Simulation summary

Mo$_2$K$_3$Cl$_9$ in P6$_3$/mmc
functional: MACE-MPA-0+D3(BJ) (machine-learned potential)
formation energy: -1.6 eV per atom

GaAl3N4 in P3m1, -1.5% biaxial strain in the (0001) plane, other dimensions held
functional: GGA-PBEsol
remark: without LO-TO splitting
highest zone-center phonon frequency: 832 cm⁻¹

α-MgCl$_2$
functional: PBE+D3(BJ)
bulk modulus: 23 GPa

AlInZnO$_4$ in Imma, under +1.12% shear between [100] and [001]
functional: r²SCAN
mean distance to the nearest neighbour: 1.969 Å
shortest distance from In to its first shell of neighbours: 2.126 Å
longest distance from In to its first shell of neighbours: 2.163 Å

BiSbTe$_3$, nanosheet
functional: MS2
calculated band gap: 0.8 eV

AgAuPt$_2$ in P2/m
functional: GGA-PBEsol
shortest distance from Au to its first shell of neighbours: 2.785 Å
longest distance from Au to its first shell of neighbours: 2.841 Å

211 MAX phase AlTi$_2$C, at a pressure of 6 GPa
functional: GGA-PBE
density of states within about 0.2 eV of the Fermi level: 0.345 states/eV per atom

AuCa$_2$N in Fm$\bar{3}$m
functional: GGA-PBEsol
formation energy: -0.3 eV per atom

CuFeMn$_2$Sb$_2$ in R3m
functional: LDA
density of states within about 0.2 eV of the Fermi level: 0.459 states/eV per atom
spin polarisation near the Fermi level: 98.63 %
largest spin moment on one atom: 3.530 μB

TiSiO$_4$ in I$\bar{4}$
functional: MACE-MPA-0+D3(BJ) (machine-learned potential)
volume: 18 Å³ per atom

MnMo$_3$NbTa in R3m
functional: GGA-PBE
formation energy: 0.0 eV per atom

TaSbO$_5$ in C2/m
functional: SevenNet-l3i5 (machine-learned potential)
volume: 14 Å³ per atom